DFT results

Within r2SCAN, interstitial B at the coincidence interface of C54 TiSi2(001) with Si-terminated 3C-SiC(111) (solute density one per 0.59 nm², 3:7 coincidence cell, 10.7° rotation, SiC strained by 1.6% and 1%, cell setting with a shortest and c longest) (remark: this method missed its lab check; an idealized interface, with no sites tried inside the SiC; a lower, rearranged form isn't counted; includes a transfer of charge that parted faces wouldn't have) is found to have a Rice-Wang ΔW_sep per solute, solute retained on the cleaved SiC surface (< 0 embrittling) of -0.90 eV and an areal change in work of separation caused by the solute (negative if embrittling), solute on the SiC fracture surface of -0.24 J/m^2. Within HISS, Al on In's site with added H near the interface of amorphous HfO2 on amorphous In2O3 (6.7 Å into the amorphous In2O3 from interface 1) (remark: one site in one model; not checked against measurements) is found to have a defect passivation energy, H2 molecule reference, mid-gap Fermi level of amorphous In2O3 (negative = energy released) of -2.36 eV. The etch step (*O)2SiF2 + HF(g) → (*O)SiF3 + *OH (HF breaking the Si-O back bond; once the site has reacted with 1 HF) on α-cristobalite SiO2(101) surface with a coverage of 4.9 F/nm² (cell area 1.63 nm²) was studied in rev-vdW-DF2//r²SCAN+rVV10 (remark: not checked against measurements), where its adsorption energy of the pre-reaction complex (negative if exothermic) equals -0.19 eV, its product energy relative to the separated reactants equals -0.18 eV and its energy change on forming the product from the separated reactants at the most favourable site identified equals -0.46 eV. A C atom (in C2F3O2; bonded to 2 O and C) of the adsorbed product of the step OH* + CF3COOH → O2CCF3* + H2O on hydroxylated monoclinic HfO2(-111), with 2.3 terminal OH and 2.3 bridging OH per nm² (coverage 0.76 per nm²) was studied in PBEsol ΔSCF on r²SCAN+rVV10 geometries (remark: not checked against measurements; the product may have lower forms; less sure, as electrons probably drifted into a level that the hole pulls down), where its C 1s core-level shift with respect to C bound to 2 O and another C in gaseous CF3COOH equals -2.25 eV. the reaction IrF6* + Si* → IrF5* + SiF* on Si-terminated IrSi(011) (axes b < a < c) was studied in harmonic transition-state theory on RPBE//rev-vdW-DF2 (remark: the path may rise further; only an estimate, as no saddle converged; further bonds break past the saddle), where its log10 of the forward rate constant in s⁻¹ at 200 °C, per site at unit coverages equals 9.1, its log10 of the forward rate constant in s⁻¹ at 300 °C, per site at unit coverages equals 9.7, its log10 of the forward rate constant in s⁻¹ at 400 °C, per site at unit coverages equals 10.2 and its 300 °C reverse rate constant per site at unit coverages, log10(k/s⁻¹) equals -8.7. thermal ALD of Ru on Ru(0001) from Ru(CH2CHCHCH2)(PhEt), then H2 (doses: 10 Pa for 2 s then 100 Pa for 10 s, with 5 s purges, PhEt: ethylbenzene) was studied in a mean-field microkinetic model on rev-vdW-DF2 (worse than guessing on published processes) (remark: this model missed its lab check; the precursor already loosens a ligand as it lands; the model has no sink for the precursor's carbon, so any that stays limits growth; no growth of Ru, with solid C favoured; that may be false, as this functional puts deposition too far uphill; not yet steady), where its net Ru atom uptake per ALD cycle at 100 °C equals 0.0082 atoms/nm². AlTiAu2 [Fm-3m] was studied in TASK (remark: not checked against measurements; the lattice has imaginary phonons at 295 K in one or more functionals), where its ρλ at constant λ equals 13.5 ×10⁻¹⁶ Ω m². Si on Al's site next to a vacancy of Al in α-Al2O3 [R-3c] (charge 0, spin 1, about C1 symmetry, nucleus: O with 3 Al at 1.77 to 1.85 Å, 3.11 Å from the atom with the most spin) was studied in PBEsol on HSE06 geometries (remark: the sign means little, as η is near 1), where its eQV_zz/h at the ¹⁷O nucleus equals -0.43 MHz. Within dielectric-dependent range-separated hybrid r²SCAN, Ge substituting for Se in free-standing monolayer InSe (remark: the defect holds the carrier little better than the perfect sheet does; a charge is only barely stable; such values missed their lab check) is found to have a (2+/+) charge transition level above the VBM of 0.31 eV, a (2+/+) charge transition level below the CBM of 2.87 eV and a defect level ε(+2/+1) with respect to the vacuum level of -6.63 eV. Within RPBE//rev-vdW-DF2, Al3Pt2 [P-3m1] is found to have a harmonic formation enthalpy at 298 K of -0.977 eV per atom. Vacancy-mediated Ti diffusion in WSi2 (tungsten disilicide) [I4/mmm] (W-site substitutional–vacancy pair, vacancy also on the W site) was studied in RPBE on r²SCAN geometries (remark: the same calculation in r2SCAN missed its lab check; may not be converged with the cell's size; an upper bound), where its activation energy for diffusion with a frozen-in vacancy concentration equals 6.35 eV. A Cl atom (bonded to 3 Mo of the surface) of reacted TaCl5 (split into Cl4Ta (on Mo and O) and Cl (on Mo)) on Mo(110) with half a monolayer of O adsorbed at three-fold hollows in a (2×1) pattern (surface concentration Γ = 0.89 nm⁻²) was studied in r²SCAN ΔSCF on r²SCAN+rVV10 geometries (remark: not checked against measurements; other products may be lower), where its shift in chlorine 2p3/2 binding energy, referred to the vacuum level by adding the adsorbate-free surface's work function, from the average for nonequivalent Ta-bonded Cl atoms in TaCl5 vapor equals -1.99 eV, its initial-state part of the Cl 2p3/2 shift (relative to Cl bonded to Ta in gaseous TaCl5, the mean over its unlike such atoms, after adding the adsorbate-free surface's work function) equals 0.57 eV and its final-state (screening) part of the Cl 2p3/2 shift (relative to Cl bonded to Ta in gaseous TaCl5, the mean over its unlike such atoms, after adding the adsorbate-free surface's work function) equals -2.56 eV. A Ga atom (bonded to 4 O; 3.51 Å from the defect) at interstitial H (charge -1; as a hydroxyl; nearest metals Ga at 2.4 Å, Ga at 2.4 Å, Ga at 2.8 Å, Ga at 3.2 Å and Ga at 3.4 Å) in amorphous Ga2O3 was studied in HSE06 on r²SCAN geometries (remark: such values missed their lab check; a learned potential made the glass; metals trap two of the electrons, and in HSE06 such forms are almost never as stable as charge +1; includes a lasting rearrangement of the glass; the sign means little, as η is near 1), where its C_Q (e²qQ/h) of ⁷¹Ga equals -13.5 MHz. Within ωB97M(2)//PBE0-D3(BJ), the gas-phase reaction BBr → B + Br (remark: not checked against measurements) is found to have a ΔH_diss(298 K) of the bond of 426.7 kJ/mol. Within r²SCAN+rVV10, a freestanding Hf0.5Zr0.5O2 membrane with (010) faces and 6 cation layers, derived from the polar oIII polymorph (Pca2_1) (P_s along c, interleaved Hf and Zr atomic layers, double-sided H2O adsorption, 3 per side per 27 Å² cell) (remark: not checked against measurements; some molecules are loosely bound and turn easily; sensitive to the arrangement of H) is found to have a size of the vacuum-level shift from one face to the other of 0.01 eV and an IE shift vs. bare film (from bulk E_v, avg. of both faces) of -1.40 eV. Within r²SCAN-D4//ωB97X-D3(BJ), the gas-phase ion-pair formation e⁻ + nHexNH2 → CH3CH2CH2CH2CH2CH2NH⁺ (rearranged) + H⁻ + e⁻ (parent molecule: hexylamine) (remark: not checked against measurements) is found to have an E_th (thermochemical, 0 K) of 8.55 eV.